Simulation summary

compound & symmetry & system & method & remark & result \\
\hline
La2Rh3ZnP4 & P-4m2 & - & r²SCAN & - & length of lattice vector a 4.222 Å; unit-cell parameter c 9.682 Å \\
rhombohedral Sc$_8$AlIn$_3$Se$_4$ & No. 166 & - & SevenNet-l3i5 (machine-learned potential) & - & elastic modulus C$_{44}$ 54.73 GPa; largest normal-mode wavenumber at the simulation cell's Brillouin-zone center 268.8 1/cm; Poisson's ratio (Hill) 0.332; longitudinal sound velocity v$_l$ (polycrystalline) 4.923 km s⁻¹; speed of sound (shear waves, polycrystal) 2.469 km s⁻¹; elastic-constant Debye temperature T$_D$ 294.7 K \\
Cs4Pb2Cl4I3Br & Amm2 & - & r²SCAN & - & volume per atom 43.8 Å³/atom \\
tetragonal Hf$_5$Se$_4$ & No. 87 & (1 1 0) surface, t$_{film}$ = 21.9 Å & HSE12 & doubtful: it includes the strain energy of another functional's geometry & surface energy γ 0.63 J m⁻² \\